Compound & Symmetry & Method & Near-Fermi-level density of states (DOS, window half-width ≈ 0.2 eV) [states/eV per atom] & ⟨v$_F$⟩ [10⁵ m/s] \\
\hline
NbW & Cmme & DFT-HSE06 & 0.549 & 7.140 \\